PBEsol at r²SCAN's lattice predicts that Na on Ga's site in wurtzite GaN (P63mc) (charge +1, C3v symmetry) (remark: the ground state's spin is unsure) has an average Na–N bond length over 4 bonds to the defect Na of 2.224 Å.